Simulation summary

Task: estimate the r2SCAN result for YV2Pd9 (P4/mmm).
Answer: average Bader volume of Y 12.9 Å^3, average Bader volume of V 10.3 Å^3 and average Bader volume of Pd 16.8 Å^3

Task: estimate the r²SCAN+rVV10 result for RuHgKCl6 (P312).
Answer: average Bader volume of K 21.4 Å^3, average Bader volume of Hg 20.8 Å^3, average Bader volume of Ru 13.2 Å^3 and average Bader volume of Cl 30.7 Å^3